Crystal	Symmetry	System	Theory	Remark	¹⁷O isotropic hyperfine coupling constant [MHz]	Anisotropic ¹⁷O hyperfine coupling constant b (A∥ = a + 2b) [MHz]	¹⁷O quadrupole coupling constant [MHz]	Quadrupolar asymmetry parameter η<sub>Q</sub>	Atomic spin population (Voronoi partitioning) [electrons]	s-projected spin magnetization within the atom's PAW sphere [electrons]
α-quartz silicon(IV) oxide	P3<sub>2</sub>21	hydrogen-zirconium pair (H<sub>i</sub>–Zr<sub>Si</sub>), charge 0, spin 1/2, about C1 symmetry, nucleus: O with 1 H at 0.98 Å, 1 Si at 1.67 Å and 1 Zr at 2.19 Å, 2.19 Å from the atom with the most spin	HSE06	this charge is never the stable one	-82.3	-2.00	-6.92	0.60	0.069	0.008